Relaxed structures from a DFT study of a free-standing (111) film of 6 cation layers cut from polar orthorhombic (Pca21) HfO2; polar axis c, 1×2 cell, with 2 × (OH⁻ added on the positive face and H⁺ added on the negative face), doped with 2 Al for Hf and 1 O vacancy per 90 Å² cell

They can include metastable forms, forms that only their symmetry keeps from distorting, and reference structures, such as a clean host or a free molecule. Many lattices were held, and may come from another functional. Learned potentials proposed many of the starting structures, and made any amorphous part.

A film (2 Al, 4 H, 46 Hf and 97 O atoms), relaxed in r2SCAN+rVV10:
149
Lattice="7.1084 0 0 7.0753 12.638 0 0 0 32.5" pbc="T T F"
H 8.534 3.735 7.034
H 9.144 11.433 7.012
O 7.997 3.272 7.685
O 9.068 10.88 7.795
O 4.624 6.289 8.17
O 12.161 11.884 8.229
O 0.507 0.38 8.321
O 8.773 5.748 8.268
O 7.127 8.753 8.398
O 3.691 2.623 8.455
Hf 7.04 11.149 8.928
Hf 3.503 4.834 9.007
O 10.454 8.754 8.971
Hf 1.722 1.774 9.083
Hf 5.374 7.891 9.134
Hf 5.196 1.229 9.209
Hf 8.715 7.615 9.177
Hf 10.651 10.872 9.241
Hf 7.268 4.516 9.347
O 6.73 2.54 9.593
O 3.289 0.279 9.711
O 6.932 6.536 9.827
O 12.562 9.943 9.93
O 9.064 3.709 10.068
O 5.141 4.545 10.13
O 8.532 10.865 10.23
O 9.958 6.331 10.389
O 13.278 12.527 10.459
O 1.554 1.349 11.145
O 4.528 1.983 11.104
O 8.168 8.308 11.091
O 5.138 7.665 11.162
O 10.726 10.869 11.409
O 7.256 4.589 11.512
Hf 3.424 0.394 11.882
Hf 7.007 6.72 11.95
Hf 5.367 3.621 11.98
Hf 8.798 3.265 12.147
Hf 12.312 9.613 12.078
Hf 8.859 9.966 12.056
Hf 7.108 0.178 12.225
Hf 10.695 6.499 12.25
O 3.37 4.404 12.308
O 6.866 10.718 12.365
O 6.912 2.232 12.724
O 10.464 8.56 12.712
O 5.452 5.668 12.9
O 8.975 11.992 12.908
O 5.094 0.133 13.033
O 8.692 6.458 13.036
O 2.808 1.909 13.286
O 6.361 8.262 13.276
O 11.655 10.308 14.032
O 5.129 3.338 14.1
O 8.152 3.98 14.061
O 8.666 9.661 14.134
O 7.195 0.236 14.438
O 10.76 6.565 14.456
Hf 6.978 2.395 14.849
Hf 10.526 8.726 14.854
Hf 5.21 5.26 15.044
Hf 8.89 5.637 14.968
Hf 12.406 11.947 14.956
Hf 3.561 2.178 15.15
Hf 8.733 11.596 15.059
O 3.342 0.078 15.224
O 6.893 6.398 15.187
Hf 7.093 8.505 15.157
O 3.347 4.227 15.662
O 6.872 10.548 15.666
O 5.419 1.354 15.83
O 8.959 7.68 15.835
O 1.562 2.11 15.954
O 5.104 8.444 15.958
O 6.374 3.936 16.213
O 9.9 10.258 16.232
O 4.595 5.973 16.984
O 8.113 12.288 16.995
O 8.672 5.357 17.053
O 12.195 11.664 17.059
O 3.636 2.231 17.376
O 7.166 8.553 17.388
Hf 3.416 4.395 17.783
Hf 6.95 10.712 17.797
Hf 1.768 1.319 17.895
Hf 5.304 7.635 17.9
Hf 5.193 0.942 17.978
Hf 8.743 7.282 17.988
O 6.881 2.073 18.131
Hf 7.112 4.184 18.083
O 10.435 8.393 18.13
Hf 10.616 10.506 18.109
O 6.886 6.229 18.603
O 10.399 12.548 18.614
O 8.96 3.356 18.752
O 12.485 9.689 18.788
O 5.114 4.109 18.86
O 8.627 10.41 18.912
O 9.935 5.948 19.143
O 13.463 12.259 19.151
O 4.59 1.617 19.923
O 8.15 7.955 19.941
O 1.561 1.056 20.007
O 5.127 7.361 20.013
O 7.188 4.238 20.299
O 10.672 10.554 20.338
Hf 3.364 0.103 20.749
Hf 6.967 6.396 20.714
Hf 5.327 3.297 20.776
Hf 12.259 9.302 20.948
Hf 8.841 9.624 20.887
Hf 8.743 2.955 20.97
O 3.332 4.066 21.014
Hf 3.565 6.163 21.006
Hf 7.041 12.535 21.014
O 6.852 10.394 21.097
O 6.85 1.904 21.524
O 10.404 8.189 21.528
O 5.407 5.348 21.69
O 8.848 11.709 21.717
O 8.681 6.037 21.808
O 12.162 12.331 21.792
O 2.844 1.635 22.144
O 6.424 7.964 22.093
O 5.067 3.04 22.821
O 8.064 3.64 22.867
O 11.599 9.961 22.858
O 8.739 9.472 23.027
O 3.643 6.257 23.263
O 7.115 12.618 23.34
Al 8.31 11.184 23.516
Hf 10.508 8.286 23.643
Hf 6.841 2.115 23.691
Al 3.497 2.213 23.736
Hf 8.822 5.391 23.715
Hf 12.296 11.687 23.695
Hf 5.193 4.82 23.813
O 6.849 6.037 24.026
Hf 6.939 8.251 23.985
O 4.813 1 24.285
O 6.792 10.399 24.328
O 9.912 11.611 24.337
O 3.271 3.995 24.354
O 1.852 1.71 24.647
O 8.844 7.431 24.564
O 5.072 8.127 24.721
H 9.79 12.451 24.811
O 6.284 3.524 24.949
H 1.862 2.184 25.488

A film (2 Al, 4 H, 46 Hf and 97 O atoms), relaxed in r2SCAN+rVV10:
149
Lattice="7.1084 0 0 7.0753 12.638 0 0 0 33.2" pbc="T T F"
H 8.529 3.758 7.003
H 9.138 11.454 6.979
O 7.992 3.296 7.655
O 9.062 10.902 7.763
O 4.618 6.312 8.139
O 8.766 5.771 8.238
O 12.154 11.909 8.2
O 0.503 0.403 8.288
O 3.684 2.647 8.424
O 7.121 8.777 8.37
O 10.446 8.777 8.941
Hf 7.033 11.173 8.896
Hf 3.496 4.858 8.977
Hf 1.715 1.798 9.053
Hf 8.708 7.638 9.147
Hf 5.367 7.914 9.105
Hf 5.187 1.254 9.178
Hf 10.643 10.895 9.21
Hf 7.261 4.54 9.316
O 6.724 2.563 9.562
O 3.282 0.302 9.682
O 6.926 6.559 9.797
O 12.554 9.967 9.899
O 9.057 3.733 10.039
O 5.134 4.568 10.1
O 8.526 10.887 10.196
O 9.951 6.354 10.36
O 13.273 12.551 10.427
O 1.546 1.374 11.116
O 4.522 2.007 11.073
O 5.131 7.688 11.13
O 8.161 8.331 11.061
O 10.719 10.893 11.378
O 7.249 4.611 11.482
Hf 3.417 0.419 11.851
Hf 7.001 6.741 11.92
Hf 5.36 3.645 11.951
Hf 12.305 9.636 12.046
Hf 8.851 9.989 12.022
Hf 8.789 3.289 12.119
Hf 7.1 0.203 12.194
Hf 10.687 6.52 12.221
O 3.363 4.425 12.279
O 6.859 10.742 12.332
O 6.905 2.256 12.697
O 10.457 8.581 12.68
O 5.445 5.691 12.87
O 8.966 12.018 12.875
O 5.087 0.158 13.001
O 8.685 6.479 13.008
O 6.353 8.284 13.243
O 2.805 1.935 13.256
O 8.143 4.003 14.035
O 11.648 10.332 13.998
O 5.126 3.365 14.073
O 8.657 9.683 14.098
O 7.186 0.263 14.409
O 10.754 6.585 14.428
Hf 6.971 2.419 14.824
Hf 10.518 8.748 14.817
Hf 8.884 5.656 14.947
Hf 12.396 11.973 14.925
Hf 5.204 5.282 15.017
Hf 8.725 11.621 15.022
Hf 3.555 2.204 15.12
Hf 7.086 8.528 15.122
O 3.335 0.103 15.189
O 6.884 6.42 15.16
O 3.345 4.249 15.638
O 6.865 10.572 15.632
O 5.41 1.383 15.8
O 8.951 7.701 15.8
O 1.561 2.134 15.922
O 5.095 8.466 15.919
O 6.36 3.958 16.2
O 9.896 10.282 16.188
O 8.657 5.369 17.023
O 4.594 5.986 16.966
O 12.192 11.698 17.025
O 8.114 12.314 16.959
O 3.629 2.26 17.355
O 7.156 8.573 17.35
Hf 3.423 4.411 17.768
Hf 6.943 10.741 17.759
Hf 1.763 1.345 17.86
Hf 8.726 7.298 17.948
Hf 5.295 7.662 17.86
Hf 5.197 0.978 17.957
O 6.892 2.092 18.087
Hf 7.08 4.198 18.076
O 10.42 8.415 18.085
Hf 10.611 10.53 18.06
O 6.874 6.244 18.582
O 10.398 12.58 18.571
O 8.948 3.389 18.745
O 12.476 9.721 18.735
O 5.104 4.112 18.89
O 8.625 10.436 18.862
O 9.909 5.96 19.098
O 13.466 12.282 19.119
O 4.641 1.639 19.908
O 8.13 7.981 19.904
O 1.56 1.085 19.984
O 5.108 7.418 19.956
O 7.169 4.246 20.333
O 10.673 10.585 20.283
Hf 3.388 0.11 20.681
Hf 6.935 6.425 20.684
Hf 8.832 9.656 20.833
Hf 8.73 2.979 20.927
Hf 5.313 3.324 20.883
Hf 3.524 6.219 20.945
Hf 12.249 9.334 20.895
O 3.318 4.089 21.045
Hf 7.036 12.569 20.991
O 6.849 10.418 21.056
O 10.374 8.238 21.458
O 6.856 1.927 21.566
O 5.337 5.429 21.583
O 8.86 11.742 21.673
O 8.641 6.06 21.788
O 12.16 12.33 21.767
O 2.979 1.672 22.037
O 6.38 7.984 22.061
O 11.583 9.962 22.811
O 8.279 3.559 22.93
O 5.299 3.35 23.03
O 8.728 9.483 22.97
O 3.664 6.335 23.158
O 7.113 12.578 23.284
Al 5.051 5.112 23.495
Al 8.316 11.177 23.47
Hf 10.458 8.316 23.584
Hf 8.76 5.435 23.699
Hf 12.309 11.665 23.66
Hf 7.021 2.056 23.796
Hf 3.406 2.326 23.885
O 6.653 5.9 23.941
Hf 6.837 8.239 23.959
O 4.911 0.98 24.316
O 6.782 10.372 24.285
O 9.912 11.602 24.307
O 3.346 4.31 24.403
O 8.736 7.41 24.49
O 1.74 1.604 24.648
O 4.994 8.185 24.709
H 9.73 12.414 24.818
O 6.59 3.182 25.383
H 7.037 3.049 26.221

A film (2 Al, 4 H, 46 Hf and 97 O atoms), relaxed in r2SCAN+rVV10:
149
Lattice="7.1084 0 0 7.0753 12.638 0 0 0 33.2" pbc="T T F"
H 8.513 3.761 7.03
H 9.122 11.458 7.004
O 7.976 3.299 7.681
O 9.047 10.905 7.787
O 4.602 6.314 8.166
O 12.138 11.912 8.221
O 0.488 0.405 8.314
O 8.75 5.774 8.264
O 7.105 8.779 8.39
O 3.668 2.65 8.451
Hf 7.018 11.176 8.92
Hf 3.48 4.861 9.003
O 10.431 8.779 8.967
Hf 1.699 1.8 9.078
Hf 5.352 7.917 9.129
Hf 5.172 1.256 9.203
Hf 8.692 7.641 9.172
Hf 10.628 10.898 9.234
Hf 7.245 4.542 9.342
O 6.708 2.565 9.587
O 3.267 0.305 9.707
O 6.91 6.562 9.823
O 12.539 9.97 9.923
O 9.041 3.736 10.065
O 5.118 4.571 10.127
O 8.51 10.889 10.221
O 9.935 6.357 10.385
O 13.257 12.554 10.452
O 1.53 1.377 11.141
O 4.506 2.009 11.1
O 8.145 8.334 11.086
O 5.115 7.691 11.156
O 10.703 10.896 11.403
O 7.233 4.614 11.508
Hf 3.401 0.421 11.877
Hf 6.985 6.744 11.945
Hf 5.345 3.647 11.977
Hf 8.835 9.993 12.047
Hf 8.774 3.291 12.144
Hf 12.289 9.64 12.071
Hf 7.083 0.206 12.22
Hf 10.672 6.524 12.246
O 3.347 4.429 12.305
O 6.843 10.745 12.357
O 6.89 2.258 12.723
O 10.441 8.585 12.706
O 5.429 5.694 12.896
O 8.949 12.021 12.901
O 5.071 0.16 13.027
O 8.67 6.482 13.031
O 2.789 1.938 13.281
O 6.338 8.288 13.268
O 11.634 10.336 14.024
O 5.111 3.367 14.098
O 8.128 4.004 14.061
O 8.641 9.689 14.125
O 7.17 0.265 14.435
O 10.738 6.588 14.454
Hf 10.504 8.753 14.843
Hf 6.954 2.421 14.85
Hf 5.189 5.285 15.042
Hf 8.869 5.658 14.968
Hf 12.38 11.976 14.953
Hf 3.538 2.205 15.145
Hf 7.069 8.533 15.147
Hf 8.708 11.625 15.051
O 3.318 0.105 15.214
O 6.87 6.424 15.185
O 3.33 4.251 15.662
O 6.848 10.576 15.662
O 5.393 1.385 15.825
O 8.935 7.705 15.822
O 1.543 2.134 15.95
O 5.082 8.469 15.943
O 6.344 3.96 16.225
O 9.88 10.286 16.217
O 8.647 5.372 17.045
O 4.584 5.987 16.994
O 8.096 12.318 16.989
O 12.171 11.703 17.054
O 3.61 2.26 17.38
O 7.144 8.579 17.38
Hf 3.406 4.41 17.787
Hf 6.927 10.747 17.792
Hf 1.741 1.35 17.892
Hf 5.282 7.667 17.889
Hf 5.176 0.979 17.985
Hf 8.718 7.304 17.958
O 6.87 2.094 18.111
Hf 7.064 4.2 18.102
O 10.409 8.419 18.104
Hf 10.592 10.533 18.092
O 6.871 6.251 18.602
O 10.373 12.582 18.609
O 8.93 3.393 18.764
O 12.459 9.729 18.764
O 5.084 4.11 18.916
O 8.608 10.441 18.898
O 9.901 5.965 19.118
O 13.439 12.285 19.152
O 4.608 1.647 19.931
O 8.153 7.986 19.925
O 1.52 1.093 20.022
O 5.106 7.431 19.98
O 7.146 4.244 20.343
O 10.652 10.57 20.32
Hf 3.36 0.122 20.719
Hf 6.968 6.44 20.696
Hf 5.277 3.324 20.901
Hf 12.24 9.333 20.93
Hf 8.823 9.658 20.874
Hf 8.702 2.989 20.962
Hf 3.499 6.207 20.965
Hf 14.117 12.571 21.027
O 3.301 4.094 21.056
O 6.84 10.418 21.082
O 10.382 8.208 21.523
O 6.781 1.932 21.604
O 5.356 5.456 21.574
O 8.844 11.746 21.707
O 8.654 6.05 21.815
O 12.124 12.32 21.793
O 2.958 1.691 22.067
O 6.403 7.987 22.081
O 8.2 3.561 22.915
O 11.577 9.955 22.852
O 8.726 9.483 23.012
O 5.19 3.434 23.098
O 3.687 6.226 23.247
O 7.073 12.565 23.287
Al 5.21 5.212 23.4
Al 8.305 11.186 23.502
Hf 10.48 8.276 23.627
Hf 12.283 11.67 23.691
Hf 6.962 2.054 23.827
Hf 8.758 5.399 23.778
Hf 3.326 2.337 23.951
O 6.707 5.954 23.974
Hf 6.887 8.269 23.977
O 4.903 1.01 24.34
O 6.778 10.383 24.326
O 9.907 11.608 24.335
O 8.771 7.418 24.526
O 1.662 1.53 24.635
O 2.99 4.18 24.66
O 5.03 8.163 24.712
H 9.708 12.42 24.84
O 6.629 3.241 25.389
H 7.138 3.14 26.196

A film (2 Al, 4 H, 46 Hf and 97 O atoms), relaxed in r2SCAN+rVV10:
149
Lattice="7.1084 0 0 7.0753 12.638 0 0 0 32.6" pbc="T T F"
H 8.52 3.722 7.03
H 9.126 11.428 7.011
O 7.982 3.259 7.681
O 9.052 10.864 7.786
O 4.606 6.275 8.166
O 12.143 11.872 8.223
O 0.495 0.364 8.314
O 8.755 5.734 8.263
O 7.109 8.739 8.392
O 3.672 2.609 8.451
Hf 7.023 11.135 8.921
Hf 3.484 4.821 9.003
O 10.435 8.739 8.967
Hf 1.704 1.76 9.078
Hf 5.356 7.877 9.13
Hf 5.176 1.216 9.203
Hf 8.696 7.601 9.172
Hf 10.633 10.857 9.234
Hf 7.25 4.502 9.342
O 6.713 2.525 9.585
O 3.271 0.264 9.706
O 6.914 6.522 9.823
O 12.544 9.93 9.924
O 9.046 3.696 10.065
O 5.123 4.531 10.125
O 8.515 10.848 10.222
O 9.94 6.317 10.385
O 13.263 12.514 10.451
O 1.535 1.337 11.141
O 4.512 1.969 11.098
O 8.15 8.293 11.087
O 5.12 7.651 11.156
O 10.708 10.855 11.403
O 7.237 4.574 11.508
Hf 3.406 0.381 11.875
Hf 6.989 6.705 11.947
Hf 5.348 3.608 11.975
Hf 8.841 9.951 12.048
Hf 8.778 3.252 12.143
Hf 12.294 9.599 12.073
Hf 7.089 0.165 12.219
Hf 10.674 6.484 12.246
O 3.352 4.389 12.303
O 6.848 10.704 12.357
O 6.894 2.218 12.722
O 10.446 8.544 12.707
O 5.432 5.655 12.896
O 8.956 11.98 12.9
O 5.076 0.119 13.024
O 8.673 6.443 13.033
O 2.795 1.898 13.279
O 6.342 8.247 13.27
O 11.637 10.293 14.024
O 5.115 3.33 14.097
O 8.133 3.966 14.059
O 8.646 9.645 14.124
O 7.176 0.223 14.433
O 10.741 6.548 14.456
Hf 6.961 2.382 14.845
Hf 10.506 8.71 14.846
Hf 12.386 11.933 14.949
Hf 5.191 5.247 15.042
Hf 8.871 5.621 14.972
Hf 8.715 11.581 15.045
Hf 3.547 2.168 15.142
O 3.325 0.066 15.214
O 6.872 6.382 15.183
Hf 7.071 8.489 15.151
O 3.332 4.214 15.665
O 6.855 10.532 15.658
O 5.401 1.345 15.819
O 8.935 7.666 15.829
O 1.553 2.093 15.938
O 5.082 8.428 15.951
O 6.349 3.921 16.222
O 9.886 10.245 16.215
O 8.643 5.339 17.049
O 4.584 5.951 16.997
O 12.185 11.658 17.048
O 8.105 12.271 16.983
O 3.622 2.223 17.377
O 7.14 8.535 17.385
Hf 3.415 4.38 17.791
Hf 6.93 10.699 17.786
Hf 1.755 1.303 17.869
Hf 5.278 7.626 17.905
Hf 5.196 0.94 17.973
Hf 8.708 7.262 17.982
O 6.891 2.054 18.1
Hf 7.066 4.167 18.096
O 10.402 8.378 18.113
Hf 10.599 10.49 18.087
O 6.855 6.209 18.62
O 10.396 12.544 18.589
O 8.938 3.354 18.748
O 12.461 9.687 18.766
O 5.097 4.063 18.905
O 8.613 10.396 18.894
O 9.883 5.92 19.134
O 13.458 12.243 19.142
O 4.668 1.596 19.923
O 8.123 7.937 19.949
O 1.553 1.037 19.997
O 5.071 7.392 19.996
O 10.658 10.553 20.313
O 7.151 4.196 20.352
Hf 3.393 0.068 20.695
Hf 6.912 6.392 20.731
Hf 8.749 2.94 20.892
Hf 5.3 3.297 20.896
Hf 12.227 9.301 20.942
Hf 8.813 9.627 20.87
O 3.326 4.052 21.034
Hf 10.558 6.193 21.004
Hf 7.027 12.528 21.014
O 6.835 10.391 21.085
O 10.339 8.22 21.503
O 6.869 1.894 21.621
O 5.291 5.406 21.601
O 8.854 11.717 21.698
O 12.157 12.304 21.805
O 8.561 5.986 21.882
O 3.047 1.646 22.017
O 6.362 7.966 22.09
O 8.392 3.48 22.848
O 11.575 9.944 22.856
O 8.706 9.469 23.023
O 5.36 3.363 23.09
O 3.604 6.319 23.189
O 7.115 12.574 23.305
Al 4.961 5.123 23.488
Al 8.313 11.171 23.505
Hf 10.399 8.274 23.633
Hf 12.306 11.655 23.701
Hf 7.08 2.082 23.753
Hf 3.418 2.311 23.871
Hf 8.6 5.305 23.854
O 6.511 5.955 23.984
Hf 6.78 8.212 23.998
O 6.761 10.379 24.325
O 9.929 11.628 24.321
O 5.002 1.056 24.377
O 3.371 4.271 24.425
O 8.662 7.348 24.533
O 1.765 1.538 24.608
O 4.935 8.189 24.758
H 9.71 12.457 24.795
O 7.465 3.778 25.109
H 6.767 4.233 25.589

A film (2 Al, 4 H, 46 Hf and 97 O atoms), relaxed in r2SCAN+rVV10:
149
Lattice="7.1084 0 0 7.0753 12.638 0 0 0 33" pbc="T T F"
H 8.544 3.794 7.021
H 9.151 11.495 7.001
O 8.007 3.332 7.672
O 9.078 10.937 7.781
O 4.634 6.347 8.157
O 12.17 11.945 8.218
O 0.52 0.437 8.306
O 8.781 5.808 8.256
O 3.698 2.682 8.442
O 7.136 8.813 8.388
Hf 7.049 11.208 8.915
Hf 3.511 4.894 8.994
O 10.462 8.812 8.957
Hf 1.73 1.833 9.071
Hf 5.382 7.95 9.122
Hf 5.203 1.289 9.197
Hf 8.724 7.674 9.165
Hf 10.659 10.931 9.228
Hf 7.275 4.575 9.334
O 6.739 2.598 9.578
O 3.297 0.337 9.7
O 6.941 6.595 9.816
O 12.57 10.003 9.917
O 9.072 3.769 10.056
O 5.149 4.603 10.117
O 8.542 10.922 10.217
O 9.967 6.39 10.377
O 13.289 12.587 10.446
O 1.561 1.41 11.133
O 4.537 2.043 11.091
O 5.147 7.725 11.149
O 8.178 8.367 11.08
O 10.735 10.929 11.396
O 7.263 4.648 11.5
Hf 3.432 0.453 11.87
Hf 7.016 6.778 11.938
Hf 5.374 3.681 11.969
Hf 8.868 10.025 12.044
Hf 8.804 3.326 12.135
Hf 12.321 9.673 12.065
Hf 7.117 0.238 12.214
Hf 10.702 6.559 12.238
O 3.377 4.463 12.296
O 6.875 10.777 12.352
O 6.919 2.291 12.713
O 10.473 8.619 12.701
O 5.459 5.729 12.888
O 8.983 12.052 12.896
O 5.103 0.194 13.019
O 8.7 6.517 13.025
O 2.817 1.971 13.273
O 6.37 8.321 13.264
O 11.667 10.366 14.019
O 5.138 3.401 14.089
O 8.156 4.041 14.051
O 8.677 9.719 14.123
O 7.204 0.296 14.427
O 10.768 6.625 14.445
Hf 6.985 2.455 14.838
Hf 10.537 8.786 14.843
Hf 12.415 12.007 14.944
Hf 5.217 5.323 15.033
Hf 8.897 5.696 14.959
Hf 8.745 11.654 15.049
Hf 3.569 2.239 15.135
Hf 7.102 8.564 15.144
O 3.352 0.14 15.209
O 6.901 6.456 15.175
O 3.354 4.288 15.648
O 6.884 10.605 15.654
O 5.426 1.418 15.818
O 8.967 7.737 15.822
O 1.572 2.172 15.937
O 5.114 8.502 15.95
O 6.37 3.994 16.21
O 9.92 10.317 16.22
O 8.67 5.413 17.045
O 4.605 6.031 16.979
O 12.212 11.729 17.039
O 8.128 12.349 16.979
O 3.637 2.292 17.365
O 7.18 8.611 17.375
Hf 3.434 4.453 17.766
Hf 6.955 10.767 17.783
Hf 1.778 1.373 17.875
Hf 5.31 7.71 17.901
Hf 5.206 1.013 17.968
Hf 8.739 7.335 17.97
O 6.902 2.132 18.112
Hf 7.092 4.244 18.081
O 10.43 8.447 18.118
Hf 10.651 10.553 18.097
O 6.871 6.294 18.596
O 10.427 12.594 18.595
O 8.961 3.433 18.75
O 12.503 9.746 18.763
O 5.11 4.149 18.88
O 8.647 10.488 18.897
O 9.951 6.001 19.116
O 13.461 12.316 19.126
O 4.595 1.699 19.913
O 8.161 7.997 19.942
O 1.594 1.112 19.983
O 5.12 7.472 20.018
O 7.164 4.3 20.311
O 10.731 10.584 20.342
Hf 3.425 0.123 20.706
Hf 6.936 6.457 20.713
Hf 5.309 3.365 20.843
Hf 8.86 9.691 20.85
Hf 8.739 3.029 20.896
Hf 3.52 6.277 20.966
Hf 7.089 12.562 20.976
O 3.32 4.131 21.066
Hf 12.296 9.339 21.067
O 6.873 10.432 21.081
O 6.857 1.958 21.464
O 5.305 5.438 21.617
O 10.385 8.268 21.573
O 8.916 11.778 21.67
O 8.672 6.052 21.773
O 12.199 12.413 21.788
O 2.907 1.698 22.091
O 6.403 7.884 22.19
O 8.134 3.657 22.826
O 8.764 9.572 22.926
O 5.282 3.277 22.994
O 11.636 10.003 22.966
O 0.089 0.082 23.154
O 3.665 6.389 23.328
Al 4.901 4.986 23.464
Hf 6.954 2.062 23.588
Hf 8.853 5.355 23.651
Hf 10.342 8.449 23.682
Hf 12.327 11.848 23.754
Al 6.713 7.425 23.889
Hf 8.558 11.3 23.866
Hf 3.351 2.017 23.985
O 6.496 5.652 24.051
O 10.296 12.391 24.153
O 3.345 4.15 24.305
O 8.485 7.309 24.288
O 5.257 1.229 24.517
O 1.492 1.904 24.731
O 6.715 10.866 24.704
O 5.328 8.217 24.758
H 5.636 9.13 24.94
O 9.734 9.868 25.155
H 10.139 10.076 25.999

A film (2 Al, 4 H, 46 Hf and 97 O atoms), relaxed in r2SCAN+rVV10:
149
Lattice="7.1084 0 0 7.0753 12.638 0 0 0 32.8" pbc="T T F"
H 8.565 3.705 7.008
H 9.159 11.524 7.016
O 8.026 3.297 7.692
O 9.075 10.955 7.787
O 4.624 6.386 8.14
O 8.808 5.809 8.243
O 0.532 0.454 8.323
O 12.142 11.979 8.251
O 3.699 2.654 8.427
O 7.153 8.8 8.399
Hf 7.047 11.236 8.929
Hf 3.503 4.922 8.957
O 10.465 8.823 8.984
Hf 1.74 1.828 9.126
Hf 5.4 7.953 9.131
Hf 5.176 1.298 9.212
Hf 8.739 7.683 9.192
Hf 7.339 4.575 9.322
Hf 10.638 10.938 9.254
O 6.741 2.602 9.636
O 3.248 0.346 9.756
O 6.968 6.581 9.823
O 12.569 10.009 9.922
O 5.216 4.594 9.996
O 9.125 3.759 10.06
O 8.538 10.895 10.207
O 10.017 6.366 10.384
O 13.324 12.601 10.449
O 4.498 2.043 11.074
O 8.197 8.348 11.096
O 5.181 7.705 11.152
O 1.517 1.472 11.255
O 10.715 10.924 11.41
O 7.338 4.635 11.464
Hf 5.412 3.727 11.784
Hf 3.401 0.493 11.941
Hf 7.043 6.741 11.966
Hf 8.865 10.019 12.04
Hf 12.321 9.679 12.062
Hf 8.877 3.343 12.213
Hf 7.067 0.259 12.251
O 3.465 4.419 12.26
Hf 3.689 6.535 12.26
O 6.874 10.788 12.346
O 10.492 8.586 12.689
O 5.509 5.602 12.833
O 6.697 2.376 12.851
O 8.94 12.063 12.9
O 5.09 0.126 12.955
O 8.768 6.477 13.02
O 6.36 8.308 13.239
O 2.953 2.034 13.391
O 8.173 4.023 14.04
O 11.629 10.374 14.001
O 8.667 9.677 14.098
O 7.158 0.309 14.461
O 3.806 6.565 14.454
Hf 10.538 8.757 14.805
Hf 6.995 2.473 14.929
Hf 9.009 5.627 14.904
Hf 12.323 12.062 14.899
Hf 8.697 11.627 15.017
Hf 7.088 8.506 15.122
O 3.265 0.153 15.219
Al 3.368 2.093 15.218
O 6.788 6.459 15.181
Al 5.193 5.544 15.304
O 5.211 1.58 15.521
O 3.549 4.149 15.458
O 6.844 10.584 15.615
O 8.98 7.658 15.761
O 1.599 2.174 15.885
O 5.092 8.529 15.942
O 6.228 4.082 16.008
O 9.89 10.286 16.175
O 8.691 5.306 16.928
O 8.099 12.324 16.941
O 4.535 6.027 16.952
O 12.194 11.774 16.984
O 3.587 2.228 17.28
O 7.194 8.592 17.337
Hf 3.425 4.35 17.621
Hf 6.93 10.759 17.715
Hf 1.763 1.337 17.825
O 6.857 2.113 17.822
Hf 5.309 7.692 17.831
Hf 5.151 1.015 17.884
Hf 7.058 4.214 17.94
Hf 8.758 7.27 17.887
Hf 10.606 10.538 18.028
O 10.409 8.429 18.088
O 6.879 6.244 18.487
O 10.387 12.575 18.543
O 8.914 3.384 18.655
O 12.471 9.734 18.694
O 5.095 4.078 18.756
O 8.621 10.467 18.827
O 9.913 5.937 19.042
O 13.443 12.342 19.067
O 4.592 1.661 19.83
O 8.14 7.96 19.84
O 1.542 1.1 19.92
O 5.112 7.399 19.921
O 7.133 4.253 20.182
O 10.682 10.585 20.256
Hf 3.39 0.11 20.641
Hf 6.942 6.421 20.609
Hf 5.292 3.326 20.747
Hf 8.828 9.636 20.751
Hf 8.701 3.019 20.865
Hf 3.511 6.227 20.896
Hf 12.243 9.324 20.887
Hf 7.048 12.555 20.926
O 3.31 4.096 20.958
O 6.838 10.425 20.974
O 6.843 1.933 21.464
O 10.393 8.239 21.467
O 5.361 5.395 21.583
O 8.89 11.724 21.604
O 8.64 6.056 21.691
O 12.172 12.4 21.713
O 2.838 1.66 22.014
O 6.393 7.967 22.013
O 5.089 3.116 22.831
O 8.061 3.683 22.782
O 8.634 9.434 22.836
O 11.616 9.993 22.803
O 3.59 6.298 23.156
O 7.126 12.625 23.176
Hf 8.8 5.423 23.617
Hf 12.335 11.746 23.631
Hf 6.926 2.076 23.664
Hf 5.074 4.946 23.669
Hf 10.469 8.386 23.662
Hf 8.61 11.259 23.681
Hf 3.361 1.95 23.911
Hf 6.901 8.261 23.91
O 6.79 6.004 23.967
O 10.323 12.327 23.975
O 5.218 1.088 24.44
O 3.22 4.091 24.382
O 8.761 7.398 24.432
O 6.761 10.409 24.391
O 1.515 1.763 24.658
O 5.056 8.058 24.658
O 6.174 3.611 25.017
O 9.719 9.923 25.02
H 6.672 3.902 25.783
H 10.212 10.205 25.792
